{"formula": "the aqueous cleavage of the Si-Si bond of SiH(SiH3)2-SiH3 (a cluster model of silicon) by F⁻ with NH4⁺", "case": "3 further explicit waters, etchant at 1 mol/L, its parts already together, associative path", "xc": "r2SCAN-D4/SMD//B3LYP-D4", "remark": "this method missed its lab check", "Gibbs energy of the reactant complex relative to the separated reactants (25 °C) [kJ/mol]": 26.4, "Gibbs energy of the first transition state relative to the separated reactants (Si-F forms, 25 °C) [kJ/mol]": 73.6, "Gibbs energy of the first intermediate relative to the separated reactants (adduct, 25 °C) [kJ/mol]": 64.2, "Gibbs energy of the second transition state relative to the separated reactants (Si-O forms and Si-Si breaks, 25 °C) [kJ/mol]": 131.6, "Gibbs energy of the second intermediate relative to the separated reactants (with the bond broken and a new group on the center, 25 °C) [kJ/mol]": 128.3, "Gibbs energy of the third transition state relative to the separated reactants (H transfer, 25 °C) [kJ/mol]": 119.7}
{"formula": "the gas-phase dissociation In(OiPr)⁺ → In⁺ + OiPr", "xc": "ωB97M-V//ωB97X-D3(BJ)", "remark": "not checked against measurements", "dissociation energy at 0 K [eV]": 1.02}